monoclinic HfO2(001) between Ti3AlC(001) electrodes, mean line of the regular O atoms 3 to 5.5 Å from the metal in the monoclinic HfO2(001) in a stack by PBEsol on r2SCAN geometries (remark: one small model of the interface) -> standard deviation over atoms of the initial-state O 1s shift 0.21 eV
Al2O3 on As-terminated In0.5Ga0.5As(001), mean line of the regular O atoms inside the amorphous Al2O3 in a stack by PBEsol on HSE06 geometries (remark: one small model of the interface; the alloy is an ordered stand-in) -> standard deviation over atoms of the initial-state O 1s shift 0.48 eV
amorphous In-Ga-Zn oxide (In:Ga:Zn = 2:1:3), 90 O atoms, defect-free, quenched sample 1 by r2SCAN (remark: not checked against measurements; a learned potential made the glass) -> standard deviation over atoms of the initial-state O 1s shift 0.36 eV, lowest initial-state O 1s binding-energy shift (relative to their mean) -1.17 eV, highest initial-state O 1s binding-energy shift (relative to their mean) 0.59 eV
In-Ga-Zn oxide (amorphous, 2:1:2 metal atomic ratio), 91 O atoms, defect-free, quenched sample 4 by r2SCAN (remark: not checked against measurements; a learned potential made the glass) -> standard deviation over atoms of the initial-state O 1s shift 0.34 eV, lowest initial-state O 1s binding-energy shift (relative to their mean) -0.77 eV, highest initial-state O 1s binding-energy shift (relative to their mean) 0.84 eV
amorphous Y2O3 on amorphous SiO2, mean line of the regular O atoms inside the amorphous Y2O3 in a stack by PBEsol on HSE06 geometries (remark: one small model of the interface) -> standard deviation over atoms of the initial-state O 1s shift 0.17 eV
a-Al$_{2}$O$_{3}$/SnO(001), mean line of the regular O atoms inside the SnO in a stack by PBEsol on HSE06+D3(BJ) geometries (remark: one small model of the interface) -> standard deviation over atoms of the initial-state O 1s shift 0.02 eV
a-Al$_{2}$O$_{3}$/a-InGaZnO$_{4}$ stack, mean line of the regular O atoms inside the amorphous InGaZnO4 in a stack by PBEsol on HSE06 geometries (remark: one small model of the interface) -> standard deviation over atoms of the initial-state O 1s shift 0.34 eV
a-InGaO (In:Ga = 1:5), 108 O atoms, defect-free, quenched sample 1 by r2SCAN (remark: not checked against measurements; a learned potential made the glass) -> standard deviation over atoms of the initial-state O 1s shift 0.36 eV, lowest initial-state O 1s binding-energy shift (relative to their mean) -0.89 eV, highest initial-state O 1s binding-energy shift (relative to their mean) 0.76 eV
low-density a-InGaZnO$_{4}$ model with ρ = 5.53 g·cm⁻³, 96 O atoms, defect-free, quenched sample 8 by r2SCAN (remark: not checked against measurements; a learned potential made the glass) -> standard deviation over atoms of the initial-state O 1s shift 0.40 eV, lowest initial-state O 1s binding-energy shift (relative to their mean) -1.12 eV, highest initial-state O 1s binding-energy shift (relative to their mean) 1.15 eV
HfO2/SiO2 on Si(001) (model 2), mean line of the regular O atoms inside the amorphous SiO2 on the channel's lower face in a stack by PBEsol on HSE06 geometries (remark: one small model of the interface) -> standard deviation over atoms of the initial-state O 1s shift 0.23 eV
a-InGaO (In:Ga = 1:1), 108 O atoms, defect-free, quenched sample 4 by r2SCAN (remark: not checked against measurements; a learned potential made the glass) -> standard deviation over atoms of the initial-state O 1s shift 0.36 eV, lowest initial-state O 1s binding-energy shift (relative to their mean) -1.10 eV, highest initial-state O 1s binding-energy shift (relative to their mean) 0.99 eV
In-Ga-Zn oxide (amorphous, 3:2:1 metal atomic ratio), 102 O atoms, defect-free, quenched sample 1 by r2SCAN (remark: not checked against measurements; a learned potential made the glass) -> standard deviation over atoms of the initial-state O 1s shift 0.37 eV, lowest initial-state O 1s binding-energy shift (relative to their mean) -0.78 eV, highest initial-state O 1s binding-energy shift (relative to their mean) 1.12 eV
a-InZnO (In:Zn = 2:1), 96 O atoms, defect-free, quenched sample 2 by r2SCAN (remark: not checked against measurements; a learned potential made the glass) -> standard deviation over atoms of the initial-state O 1s shift 0.33 eV, lowest initial-state O 1s binding-energy shift (relative to their mean) -0.87 eV, highest initial-state O 1s binding-energy shift (relative to their mean) 0.72 eV
a-InZnO (In:Zn = 1:1), 90 O atoms, defect-free, quenched sample 1 by r2SCAN (remark: not checked against measurements; a learned potential made the glass) -> standard deviation over atoms of the initial-state O 1s shift 0.28 eV, lowest initial-state O 1s binding-energy shift (relative to their mean) -0.90 eV, highest initial-state O 1s binding-energy shift (relative to their mean) 0.59 eV
overlayer of Al$_{2}$O$_{3}$ on (001)-oriented GaAs terminated by gallium atoms, mean line of the regular O atoms inside the amorphous Al2O3 in a stack by PBEsol on HSE06 geometries (remark: one small model of the interface) -> standard deviation over atoms of the initial-state O 1s shift 0.45 eV
amorphous HfO$_{2}$/monolayer WSe$_{2}$ stack, mean line of the regular O atoms inside the amorphous HfO2 in a stack by PBEsol on HSE06+D3(BJ) geometries (remark: one small model of the interface) -> standard deviation over atoms of the initial-state O 1s shift 0.26 eV